Simulation summary

Formula & Case & Functional & Remark & Result \\
\hline
amorphous SiO2 with 4.1 OH per nm² & reaction O-H* + Ru(C6H6)(chd) → O-Ru(C6H6)(chd·H)* (Ru(C6H6)(chd) = (benzene)(1,3-cyclohexadiene)ruthenium) at a full inhibitor layer of bis(dimethylamino)dimethylsilane (bound by SiMe2(NMe2)2 + H* → SiC4H12N* + C2H7N; 2.1 per nm²), 1.45 nm² cell, gas at 10 Pa & transition-state theory on ωB97M-V//r2SCAN+rVV10 & not checked against measurements; one patch of a glass that a learned potential made; the slab has a lower form; with estimated vibrations & activation energy for reaction out of the adsorbed state from the Arrhenius equation at 250 °C 2.18 eV; lg(k/s⁻¹) for the reaction starting from the adsorbed state, 250 °C -8.5; log10 of the backward rate constant (s⁻¹) at 250 °C 5.7; log₁₀ of the forward reaction rate per surface site (s⁻¹) at 250 °C, back reaction ignored -14.3 \\
clean TiN (100) facet & reaction HfCl4 → HfCl3* + Cl* at a full inhibitor layer of aniline (bound by aniline → C6H6N* + ½ H2; 4.5 per nm²), less one molecule per cell,, 1.78 nm² cell, gas at 10 Pa & transition-state theory on optB88-vdW//r2SCAN+rVV10 & not checked against measurements; from a constrained structure, not a true saddle; the top may be a constrained point on the way into the layer; with estimated vibrations & activation energy for reaction out of the adsorbed state from the Arrhenius equation at 250 °C 0.50 eV; lg(k/s⁻¹) for the reaction starting from the adsorbed state, 250 °C 8.7; log10 of the backward rate constant (s⁻¹) at 250 °C -9.3; log10 γ (γ = reaction probability per collision) at 250 °C -2.2 \\
bare Cu(111) & reaction RuCp2 → C10H9Ru* + H* (by C-H scission; RuCp2 = bis(cyclopentadienyl)ruthenium) at a full inhibitor layer of aniline (bound by aniline → C6H6N* + ½ H2; 5.4 per nm²), 1.48 nm² cell, gas at 10 Pa & transition-state theory on optB88-vdW//r2SCAN+rVV10 & not checked against measurements; a surface atom is drawn up, over an unknown barrier; from a constrained structure, not a true saddle; with estimated vibrations & activation energy for reaction out of the adsorbed state from the Arrhenius equation at 250 °C 3.03 eV; lg(k/s⁻¹) for the reaction starting from the adsorbed state, 250 °C -16.5; log10 γ (γ = reaction probability per collision) at 250 °C -28.4 \\
clean ruthenium (0001) surface & reaction Ru(EtCp)2 → C14H17Ru* + H* (by C-H scission; Ru(EtCp)2 = bis(ethylcyclopentadienyl)ruthenium) at a full inhibitor layer of methanesulfonic acid (bound by MeSO3H → CH3SO3* + ½ H2; 5.7 per nm²), 1.57 nm² cell, gas at 10 Pa & transition-state theory on r2SCAN+rVV10 & not checked against measurements; an inhibitor lifts off the surface, over an unknown barrier; includes a rearrangement of the surface; the inhibitors move aside, over an unknown barrier; with estimated vibrations & activation energy for reaction out of the adsorbed state from the Arrhenius equation at 250 °C 2.09 eV; log10 of the first-order pre-exponential factor for reaction of the adsorbed species in s⁻¹ at 250 °C 12.8; lg(k/s⁻¹) for the reaction starting from the adsorbed state, 250 °C -7.3; log10 of the backward rate constant (s⁻¹) at 250 °C 6.6; log10 γ (γ = reaction probability per collision) at 250 °C -18.5 \\
bare Mo(110) & reaction Mo(PhEt)2 → C16H19Mo* + H* (by C-H scission; Mo(PhEt)2 = bis(ethylbenzene)molybdenum), 1.12 nm² cell, gas at 10 Pa & transition-state theory on rev-vdW-DF2//r2SCAN+rVV10 & this method missed its lab check on sticking probabilities; a lower path may exist; crowded by its periodic images; the adsorbed molecule has a nearly broken bond & activation energy for reaction out of the adsorbed state from the Arrhenius equation at 250 °C 0.41 eV; lg(k/s⁻¹) for the reaction starting from the adsorbed state, 250 °C 10.1 \\
amorphous TiO$_{2}$ with 4.1 OH/nm² & reaction O-H* + MoCl5 → O-MoCl4* + HCl at a full inhibitor layer of trimethoxy(propyl)silane (bound by Si(nPr)(OMe)3 + H* → SiC5H13O2* + CH4O; 2.0 per nm²), less one molecule per cell,, 1.46 nm² cell, gas at 10 Pa & transition-state theory on r2SCAN+rVV10 & not checked against measurements; one patch of a glass that a learned potential made; with estimated vibrations & activation energy for reaction out of the adsorbed state from the Arrhenius equation at 400 °C 1.11 eV; log10 of the first-order pre-exponential factor for reaction of the adsorbed species in s⁻¹ at 400 °C 13.2; lg(k/s⁻¹) for the reaction starting from the adsorbed state, 400 °C 4.9; log10 of the backward rate constant (s⁻¹) at 400 °C 8.3; log10 γ (γ = reaction probability per collision) at 400 °C -2.1 \\
amorphous Al$_{2}$O$_{3}$ with 7.2 OH/nm² & reaction O-H* + Ru(tmm)(CO)3 → O-Ru(CO)3(tmm·H)* (Ru(tmm)(CO)3 = tricarbonyl(trimethylenemethane)ruthenium) at a full inhibitor layer of (dimethylamino)trimethylsilane (bound by SiMe3(NMe2) + H* → SiC3H9* + C2H7N; 2.7 per nm²), less one molecule per cell,, 1.11 nm² cell, gas at 10 Pa & transition-state theory on ωB97M-V//r2SCAN+rVV10 & not checked against measurements; one patch of a glass that a learned potential made; the slab has a lower form; with estimated vibrations & activation energy for reaction out of the adsorbed state from the Arrhenius equation at 250 °C 1.44 eV; lg(k/s⁻¹) for the reaction starting from the adsorbed state, 250 °C -1.5; log10 of the backward rate constant (s⁻¹) at 250 °C 0.7; log₁₀ of the forward reaction rate per surface site (s⁻¹) at 250 °C, back reaction ignored -7.8 \\
amorphous Si3N4 with 4.3 NH2 and 4.3 NH per nm² & reaction N-H* + RuCpEt(CO)2 → N-RuEt(CO)2* + CpH (RuCpEt(CO)2 = dicarbonyl(cyclopentadienyl)(ethyl)ruthenium), 1.16 nm² cell, gas at 10 Pa & transition-state theory on optB88-vdW//r2SCAN+rVV10 & r2SCAN+rVV10 missed its lab check on sticking probabilities; a higher saddle may lie on the way; its edge-sharing tetrahedra may be unusually reactive; one patch of a glass that a learned potential made; the slab has a lower form & activation energy for reaction out of the adsorbed state from the Arrhenius equation at 250 °C 1.42 eV; lg(k/s⁻¹) for the reaction starting from the adsorbed state, 250 °C -1.6; log10 of the backward rate constant (s⁻¹) at 250 °C 8.6; log10 γ (γ = reaction probability per collision) at 250 °C -11.4 \\